DD-PBE0 on HSE06 geometries predicts that the vacancy-chlorine pair (VSi–ClC) in 4H-silicon carbide (4H polytype, charge +2, spin 3/2, on the hexagonal site of Si and the quasi-cubic site of C, about Cs symmetry, nucleus: Cl with 3 Si at 2.29 to 2.34 Å, part of the defect, 3.04 Å from the atom with the most spin) (remark: a state with opposed spins is lower; the ground state is unsure) has a ³⁵Cl NQCC of 12.1 MHz and a local spin population from Voronoi analysis of 0.064 electrons.